First-principles data

| Formula | Space group | Theory | Remark | Energy of mixing from MgSnN2 and MgSiN2 in the R3m structure [meV/atom] |
|---|---|---|---|---|
| Mg4SnSi3N8 | R3m, No. 160 | r2SCAN | - | 17.32 |
| Mg4Sn3SiN8 | R3m | HSE06 | doubtful: it includes the strain energy of another functional's geometry | 15.56 |